Calculated properties

[HSE03] Sc5Sb3S (P63/mcm, #193), point defect In_{Sc} (8-fold site), 3.33% In doping: N(E) within ~0.4 eV of EF = 0.568 states/eV per atom
[PBEsol] Ta3V4Sn (P4/mmm, #123), point defect Sn_{V}⁰, 32 atoms per supercell: N(E) within ~0.4 eV of EF = 1.100 states/eV per atom
[r2SCAN] W3Si5C8 (Pm, #6), point defect Ge_{C} (site 7 of 8), 1 out of 16: N(E) within ~0.4 eV of EF = 0.301 states/eV per atom
[PBEsol] Ba5Ag3 (P63/mcm), Ca substituting for Ba (14-fold site), 1 in 20: N(E) within ~0.4 eV of EF = 0.963 states/eV per atom
[PBEsol+D3(BJ)] In8N5As3 (P3m1, #156): N(E) within ~0.4 eV of EF = 0.108 states/eV per atom
[BEEF-vdW] Zr2CoNiSb2 (I-42d, #122): N(E) within ~0.4 eV of EF = 0.490 states/eV per atom
[r2SCAN] Y2OsNiGe4 (Pm, #6): N(E) within ~0.4 eV of EF = 0.465 states/eV per atom
[PBEsol] MgPd5Te (P4/mmm), neutral Mg vacancy, 28-atom cell: N(E) within ~0.4 eV of EF = 0.394 states/eV per atom